Compound	Space group	Case	Functional	Result
pyrite-type ruthenium(IV) sulfide	#205	-	hybrid DFT (HSE06)	magnetic moment 0.00 Bohr magnetons per atom
SrMn(CO₃)₂	#163	-	r²SCAN+U	mean atomic volume 12.2 Å³/atom
InSb₃O₆	#5	-	r²SCAN+rVV10	enthalpy of formation -1.54 eV atom⁻¹
Pb2Se5	C2	(201) surface	r²SCAN+rVV10	surface energy σ 0.31 J m-2
Tl₂TaNbO₆	#74	-	r²SCAN with independent particles and HSE06's gap	variation of the optical absorption onset with polarisation 0.00 eV; independent-particle electronic dielectric constant 6.32; photovoltaic efficiency limit for an absorber thickness of 500 nm 9.4 %; absorption coefficient at 589 nm 6.45 per μm
NaTl2AgMo9Se11	P-1	-	DFT (r2SCAN)	maximum directional lattice thermal conductivity at 300 K from the Boltzmann transport equation with r2SCAN 0.36 W/(m K)
Th₄TiGe₄MoN₁₄	#1	-	hybrid DFT (HSE06)	magnetic moment 0.00 Bohr magnetons per atom
Na₂CuAsS₄	#82	-	DD-RSH-CAM with spin-orbit coupling	calculated electronic band gap 3.30 eV